DFT results

Al1 Ga3 P1 Sb3 in Cm, ε_biax = -2% in the (010) plane / DFT-PBEsol / strain energy Es 8.130 meV atom⁻¹ / ⟨σ∥⟩ (tension positive) -2.468 GPa
Cl6 Cu2 Sn1 in R3, ε_biax = +3% in the (0001) plane / rVV10 / strain energy Es 6.971 meV atom⁻¹ / ⟨σ∥⟩ (tension positive) 1.486 GPa
rock salt PbSe, -1.2% axial strain in the [111] direction / GFN1-xTB (tight binding) / strain energy Es 0.593 meV atom⁻¹ / uniaxial stress (+ tensile, − compressive) -0.617 GPa
B1 AlN, +2.4% biaxial strain in (001), no Poisson relaxation / SCAN+rVV10 / strain energy Es 17.13 meV atom⁻¹ / ⟨σ∥⟩ (tension positive) 13.72 GPa
Bi1 In2 S2 Sb1 in Cm, -1% axial strain in the [010] direction / r2SCAN+D3(BJ) / strain energy Es 0.544 meV atom⁻¹ / uniaxial stress (+ tensile, − compressive) -0.589 GPa
monoclinic Cu2GeS3, ε_biax = +0.75% in the (001) plane / PET-OMat-S (machine-learned potential) / strain energy Es 0.974 meV atom⁻¹ / ⟨σ∥⟩ (tension positive) 1.087 GPa
Cd5 Hg2 S6 Se1 in Imm2, +1% axial strain in the [100] direction / DFT (r2SCAN) / strain energy Es 0.372 meV atom⁻¹ / uniaxial stress (+ tensile, − compressive) 0.456 GPa
rutile SnO2 in P42/mnm, +1.2% uniaxial strain along [100] / DFT-PBEsol / strain energy Es 0.604 meV atom⁻¹ / uniaxial stress (+ tensile, − compressive) 1.341 GPa